Computed values

Q: What does r²SCAN with a full core hole give for an O atom (of a hydroxyl; neighbours Zn at 2.05 Å (which has 4 O), Ga at 2.06 Å (5 O), In at 2.59 Å (6 O); H at 0.976 Å; 0.98 Å from the defect) at interstitial H (charge +1; as a hydroxyl; nearest metals Ga at 2.4 Å, Zn at 2.5 Å, Zn at 2.6 Å, In at 2.9 Å and Zn at 2.9 Å) in amorphous InGaZnO4 (cooled at 270 K/ps) (1 eV broadening, energy scale calibrated to ZnO's measured peak) (remark: not checked against measurements; a learned potential made the glass; includes a lasting rearrangement of the glass)?
A: The cross section at the 1st of 2 maxima in the O K-edge NEXAFS spectrum is 1.46 Mb and the O K-edge XAS peak cross-section (peak 2 of 2) is 0.53 Mb.